intermetallic Ba$_2$In$_6$Sn$_3$ (space group P$\bar{6}$2m, hexagonal)
functional: DFT-r2SCAN
interband imaginary permittivity ε″ at 0.5 eV: 77
interband imaginary permittivity ε″ at 0.75 eV: 57
interband imaginary permittivity ε″ at 1 eV: 43
interband imaginary permittivity ε″ at 1.25 eV: 38
interband imaginary permittivity ε″ at 1.5 eV: 35
interband imaginary permittivity ε″ at 2 eV: 25

zirconium vanadium boride (ZrV$_2$B$_4$) (space group Immm, orthorhombic)
functional: DFT-r2SCAN
interband imaginary permittivity ε″ at 0.5 eV: 66
interband imaginary permittivity ε″ at 0.75 eV: 49
interband imaginary permittivity ε″ at 1 eV: 40
interband imaginary permittivity ε″ at 1.25 eV: 32
interband imaginary permittivity ε″ at 1.5 eV: 31
interband imaginary permittivity ε″ at 2 eV: 21

Sr3Al2Ge4 (space group C2/m)
functional: DFT-r2SCAN
interband imaginary permittivity ε″ at 0.5 eV: 39
interband imaginary permittivity ε″ at 0.75 eV: 23
interband imaginary permittivity ε″ at 1 eV: 25
interband imaginary permittivity ε″ at 1.25 eV: 17
interband imaginary permittivity ε″ at 1.5 eV: 12
interband imaginary permittivity ε″ at 2 eV: 11

intermetallic BaAu$_3$In$_3$ (space group Pmmn, orthorhombic)
functional: DFT-r2SCAN
interband imaginary permittivity ε″ at 3 eV: 11
interband imaginary permittivity ε″ at 5 eV: 4.5

intermetallic MgCoSn$_3$ (space group C2/m, monoclinic)
functional: DFT-r2SCAN
interband imaginary permittivity ε″ at 0.5 eV: 67
interband imaginary permittivity ε″ at 0.75 eV: 48
interband imaginary permittivity ε″ at 1 eV: 41
interband imaginary permittivity ε″ at 1.25 eV: 33
interband imaginary permittivity ε″ at 1.5 eV: 31
interband imaginary permittivity ε″ at 2 eV: 31

Mn$_2$AsTe$_2$ (space group R$\bar{3}$m, rhombohedral)
functional: r2SCAN+rVV10
interband imaginary permittivity ε″ at 0.5 eV: 67
interband imaginary permittivity ε″ at 0.75 eV: 37
interband imaginary permittivity ε″ at 1 eV: 29
interband imaginary permittivity ε″ at 1.25 eV: 22
interband imaginary permittivity ε″ at 1.5 eV: 19
interband imaginary permittivity ε″ at 2 eV: 13

intermetallic MgAu$_4$Al (space group C2/m, monoclinic)
functional: DFT-r2SCAN
interband imaginary permittivity ε″ at 0.5 eV: 69
interband imaginary permittivity ε″ at 0.75 eV: 44
interband imaginary permittivity ε″ at 1 eV: 38
interband imaginary permittivity ε″ at 1.25 eV: 23
interband imaginary permittivity ε″ at 1.5 eV: 18
interband imaginary permittivity ε″ at 2 eV: 9.0

intermetallic Ni$_4$Rh$_4$Pt (space group I4/mmm, tetragonal)
functional: DFT-r2SCAN
interband imaginary permittivity ε″ at 0.5 eV: 172
interband imaginary permittivity ε″ at 0.75 eV: 84
interband imaginary permittivity ε″ at 1 eV: 58
interband imaginary permittivity ε″ at 1.25 eV: 48
interband imaginary permittivity ε″ at 1.5 eV: 40
interband imaginary permittivity ε″ at 2 eV: 29

yttrium palladium phosphide (Y$_2$Pd$_4$P$_3$) (space group I$\bar{4}$m2, tetragonal)
functional: DFT-r2SCAN
interband imaginary permittivity ε″ at 3 eV: 12
interband imaginary permittivity ε″ at 5 eV: 6.9

intermetallic La$_4$IrAg$_3$ (space group P4/mmm, tetragonal)
functional: DFT-r2SCAN
interband imaginary permittivity ε″ at 3 eV: 9.9
interband imaginary permittivity ε″ at 5 eV: 6.6

intermetallic CoPd$_2$Ag (space group R$\bar{3}$m, rhombohedral)
functional: DFT-r2SCAN
interband imaginary permittivity ε″ at 0.5 eV: 41
interband imaginary permittivity ε″ at 0.75 eV: 37
interband imaginary permittivity ε″ at 1 eV: 32
interband imaginary permittivity ε″ at 1.25 eV: 26
interband imaginary permittivity ε″ at 1.5 eV: 23
interband imaginary permittivity ε″ at 2 eV: 18

intermetallic Ca$_5$Au$_2$Sn (space group I4/mcm, tetragonal)
functional: DFT-r2SCAN
interband imaginary permittivity ε″ at 3 eV: 5.2
interband imaginary permittivity ε″ at 5 eV: 5.5